{"formula": "Mn3Al2Ge", "sg": "Cmmm", "xc": "r²SCAN", "formation enthalpy [eV/atom]": -0.2}
{"formula": "LiCu4Se4", "sg": "P-3m1", "case": "no spin", "xc": "r²SCAN", "formation enthalpy [eV/atom]": -0.4}
{"formula": "Th4CS3", "sg": "Cmmm", "xc": "r²SCAN", "formation enthalpy [eV/atom]": -1.7}
{"formula": "rhombohedral B2O6TlY", "sg": "No. 148", "xc": "HSE", "formation enthalpy [eV/atom]": -2.4}
{"formula": "tetragonal AlGeLiS4", "sg": "No. 82", "xc": "r²SCAN+rVV10", "formation enthalpy [eV/atom]": -1.0}
{"formula": "orthorhombic Ga2GeMgN4", "sg": "No. 31", "xc": "r²SCAN+rVV10", "formation enthalpy [eV/atom]": -0.7}
{"formula": "hexagonal Ir3Y5", "sg": "No. 193", "xc": "r²SCAN", "formation enthalpy [eV/atom]": -0.8}
{"formula": "YMn2GeSi", "sg": "I4mm", "xc": "r²SCAN", "formation enthalpy [eV/atom]": -0.6}
{"formula": "triclinic BF3Na2O4S", "sg": "No. 2", "xc": "r²SCAN", "formation enthalpy [eV/atom]": -2.4}
{"formula": "rhombohedral InSe2Y", "sg": "No. 166", "xc": "r²SCAN+rVV10", "formation enthalpy [eV/atom]": -1.5}
{"formula": "tetragonal B6CoCr9", "sg": "No. 87", "xc": "r²SCAN", "formation enthalpy [eV/atom]": -0.3}
{"formula": "tetragonal Al4C4Th", "sg": "No. 87", "xc": "r²SCAN", "formation enthalpy [eV/atom]": -0.3}
{"formula": "trigonal Ba4Ir2O9", "sg": "No. 150", "xc": "r²SCAN", "formation enthalpy [eV/atom]": -2.1}
{"formula": "triclinic Ag2CdSSnTe3", "sg": "No. 1", "xc": "r²SCAN", "formation enthalpy [eV/atom]": -0.3}
{"formula": "orthorhombic CClF3", "sg": "No. 36", "xc": "r²SCAN+D4", "formation enthalpy [eV/atom]": -1.6}
{"formula": "orthorhombic CuOSc3", "sg": "No. 63", "xc": "r²SCAN", "formation enthalpy [eV/atom]": -1.4}